First-principles data

4H-SiC in P6<sub>3</sub>mc, #186, defect pair of F replacing C and B replacing Si (F<sub>C</sub>–B<sub>Si</sub>) | HSE06 (remark: shallow levels aren't counted) | highest stable charge state q<sub>max</sub> 2 e | most negative stable charge state 0 e
MgMoO<sub>4</sub>·H<sub>2</sub>O in P-1, #2, F replacing O (F<sub>O</sub>), on the 2i (0.14, 0.63, 0.83) site | HSE06 | ε(0/+1) − E<sub>v</sub> 3.92 eV | donor ionization energy (0/+1) 1.77 eV